* F on O's site in a stack of amorphous SiO2 between Mo(110) electrodes with 1.8 more O per nm², 3.2 Å from the electrode's outer plane at interface 1, in the amorphous SiO2, at a site bonded to 2 Mo + 1 Si, 8.9×10¹³ per cm²: DFT-HSE06 (remark: one site in one model; the defect moves or rebonds away from this site; includes another atom's leaving its site) defect-to-electrode electron transfer (Bader charge analysis) -0.16, QTAIM atomic charge of F -0.90 e
* La on Hf's site in a stack of amorphous HfO2 and amorphous SiO2 between TiN(001) electrodes with 1.7 more O per nm², 2.9 Å from the electrode's outer plane at interface 1 (with the amorphous HfO2), at a site bonded to 1 N + 6 O, 8.6×10¹³ per cm²: LAK (remark: one site in one model) defect-to-electrode electron transfer (Bader charge analysis) -0.51, QTAIM atomic charge of La 2.11 e
* oxygen vacancy in TaN(001)/a-SiO$_2$/TaN(001) stack with 4.0 extra O atoms per nm², 8.0 Å from the electrode's outer plane at interface 2, in the amorphous SiO2, at a site bonded to 2 Si, 8.0×10¹³ per cm²: DFT-r2SCAN (remark: one site in one model; unstable Bader basins) defect-to-electrode electron transfer (Bader charge analysis) 0.01
* oxygen vacancy in TaN(001)/a-HfO$_2$/TaN(001) stack with 4.8 extra O atoms per nm², 9.6 Å from the electrode's outer plane at interface 2, in the amorphous HfO2, at a site bonded to 4 Hf, 8.0×10¹³ per cm²: DFT-r2SCAN (remark: one site in one model; unstable Bader basins) defect-to-electrode electron transfer (Bader charge analysis) 0.00
* oxygen vacancy in an O-excess (6.2 nm⁻²) stack of amorphous Al$_2$O$_3$ between W(110) electrodes, 1.3 Å from the electrode's outer plane at interface 1, at a site bonded to 1 Al + 3 W, 8.8×10¹³ per cm²: DFT-r2SCAN (remark: one site in one model) defect-to-electrode electron transfer (Bader charge analysis) 1.19, shortest W···W distance across the vacancy site 2.59 Å
* an O vacancy in a stack of amorphous Al2O3 between Mo(110) electrodes with 6.2 more O per nm², 1.2 Å from the electrode's outer plane at interface 2, at a site bonded to 1 Al + 3 Mo, 8.9×10¹³ per cm²: DFT-HSE06 (remark: one site in one model; unstable Bader basins) defect-to-electrode electron transfer (Bader charge analysis) 0.97
* H_O substitutional defect in an Ru(0001)/amorphous HfO$_2$/Ru(0001) metal-insulator-metal stack, 1.0 Å from the electrode's outer plane at interface 1, at a site bonded to 3 Hf + 1 Ru, 10.5×10¹³ per cm²: DFT-r2SCAN (remark: one site in one model; the defect moves or rebonds away from this site) defect-to-electrode electron transfer (Bader charge analysis) 0.64, shortest bond distance from the H atom, to a neighboring Ru 1.83 Å, QTAIM atomic charge of H -0.38 e
* interstitial F in a stack of orthorhombic Hf0.5Zr0.5O2 between TiN(111) electrodes, 1.1 Å from the electrode's outer plane at interface 1, 6.3×10¹³ per cm²: LAK (remark: one site in one model) defect-to-electrode electron transfer (Bader charge analysis) -0.34, QTAIM atomic charge of F -0.85 e
* N_O in the Ti$_3$AlC(001)/a-HfO$_2$/Ti$_3$AlC(001) stack, 1.6 Å from the electrode's outer plane at interface 1, at a site bonded to 1 Al + 2 Hf, 7.2×10¹³ per cm²: DFT-PBEsol (remark: one site in one model) defect-to-electrode electron transfer (Bader charge analysis) -0.36, QTAIM atomic charge of N -1.90 e
* H_O in an amorphous-SiO$_2$ stack between Ru(0001) electrodes carrying 1.1×10¹⁴ additional O per cm², 1.3 Å from the electrode's outer plane at interface 1, at a site bonded to 1 Ru + 1 Si, 10.5×10¹³ per cm²: LAK (remark: one site in one model; the defect moves or rebonds away from this site) defect-to-electrode electron transfer (Bader charge analysis) 0.25, QTAIM atomic charge of H -0.33 e
* V_O defect in a stack of a-Al$_2$O$_3$ sandwiched between Ru(0001) electrodes, 2.1 Å from the electrode's outer plane at interface 1, at a site bonded to 2 Al + 1 Ru, 10.5×10¹³ per cm²: DFT-r2SCAN (remark: one site in one model) defect-to-electrode electron transfer (Bader charge analysis) 1.17, minimum distance across the vacancy between its Al and Ru neighbors 2.54 Å
* interstitial O in the stack W(110)/amorphous HfO$_2$/W(110), with 6.2 additional O/nm², 1.3 Å from the electrode's outer plane at interface 1, 8.8×10¹³ per cm²: LAK (remark: one site in one model) defect-to-electrode electron transfer (Bader charge analysis) -1.04, QTAIM atomic charge of O -1.19 e
* N on O's site in a stack of monoclinic ZrO2(010) between TiN(001) electrodes, 3.4 Å from the electrode's outer plane at interface 1, in the monoclinic ZrO2, at a site bonded to 1 Ti + 2 Zr, 9.2×10¹³ per cm²: DFT-r2SCAN (remark: one site in one model; the defect moves or rebonds away from this site) defect-to-electrode electron transfer (Bader charge analysis) -0.33, shortest bond distance from the N atom, to a neighboring Zr 2 Å, QTAIM atomic charge of N -1.67 e
* interstitial N in a stack of monoclinic HfO2(001) between TaC(001) electrodes, 2.0 Å from the electrode's outer plane at interface 1, 7.5×10¹³ per cm²: LAK (remark: one site in one model; the defect moves or rebonds away from this site) defect-to-electrode electron transfer (Bader charge analysis) -1.32, QTAIM atomic charge of N -1.68 e
* an O vacancy in a stack of orthorhombic Hf0.5Zr0.5O2 between W(001) electrodes, 2.0 Å from the electrode's outer plane at interface 1, at a site bonded to 2 Hf + 1 W, 7.5×10¹³ per cm²: LAK (remark: one site in one model) defect-to-electrode electron transfer (Bader charge analysis) 0.82
* O interstitial in an O-enriched TiN(001)/a-SiO$_2$/TiN(001) stack (+1.7 O/nm²), 1.8 Å from the electrode's outer plane at interface 2, 8.6×10¹³ per cm²: DFT-HSE06 (remark: one site in one model) defect-to-electrode electron transfer (Bader charge analysis) -1.28, QTAIM atomic charge of O -1.45 e
* H replacing O in the TiN(001) / a-HfO$_2$ / TiN(001) stack with 5.2 O atoms per nm² in excess, 2.6 Å from the electrode's outer plane at interface 1, at a site bonded to 1 Hf + 1 Ti, 8.6×10¹³ per cm²: DFT-HSE06 (remark: one site in one model; the defect moves or rebonds away from this site) defect-to-electrode electron transfer (Bader charge analysis) 1.19, QTAIM atomic charge of H 0.61 e
* V_O in a TaN(001)/a-Al$_2$O$_3$/TaN(001) stack, 3.9 Å from the electrode's outer plane at interface 1, in the amorphous Al2O3, at a site bonded to 4 Al, 8.0×10¹³ per cm²: DFT-r2SCAN (remark: one site in one model; includes another atom's leaving its site) defect-to-electrode electron transfer (Bader charge analysis) -0.02, shortest Al···Al distance across the vacancy site 2.84 Å
* interstitial O in a stack of monoclinic HfO2(010) between Mo(110) electrodes with 5.6 more O per nm², 3.8 Å from the electrode's outer plane at interface 1, in the monoclinic HfO2, 9.4×10¹³ per cm²: DFT-HSE06 (remark: one site in one model; the defect moves or rebonds away from this site) defect-to-electrode electron transfer (Bader charge analysis) -1.00, shortest bond distance from the O atom, to a neighboring Hf 2.08 Å, QTAIM atomic charge of O -1.37 e
* Si_Al in the TiN(001)/a-Al$_2$O$_3$/TiN(001) stack, 3.0 Å from the electrode's outer plane at interface 1, at a site bonded to 4 O, 8.6×10¹³ per cm²: DFT-PBEsol (remark: one site in one model) defect-to-electrode electron transfer (Bader charge analysis) -0.66, QTAIM atomic charge of Si 1.80 e
* V_O defect in a stack of a-HfO$_2$ sandwiched between Pt(111) electrodes, 2.1 Å from the electrode's outer plane at interface 1, at a site bonded to 2 Hf + 1 Pt, 9.9×10¹³ per cm²: LAK (remark: one site in one model; run without spin) defect-to-electrode electron transfer (Bader charge analysis) 0.97